Computed values

PBEsol on HSE06 geometries predicts that the model's 2 Si atoms bonded to three Si and one H in the Si in a stack of HfO2/SiO2 on Si(001) (remark: atoms' shifts narrowly missed their lab check; one small model of the interface; the frozen core made Si's shifts 12% too large in test molecules) has an avg. initial-state Si 2p CLS vs. mean BE of interior Si of -0.11 eV, a minimum initial-state Si 2p core-level shift relative to the mean line inside the Si of -0.22 eV and a highest initial-state silicon 2p binding energy minus the corresponding mean inside the Si of -0.01 eV.

PBEsol on HSE06 geometries gives the model's 2 Si atoms bonded to three Si and one H in the Si in a stack of SiO2 on Si(001) (model 4) (remark: atoms' shifts narrowly missed their lab check; one small model of the interface; the frozen core made Si's shifts 12% too large in test molecules) an avg. initial-state Si 2p CLS vs. mean BE of interior Si of -0.20 eV, a minimum initial-state Si 2p core-level shift relative to the mean line inside the Si of -0.32 eV and a highest initial-state silicon 2p binding energy minus the corresponding mean inside the Si of -0.09 eV.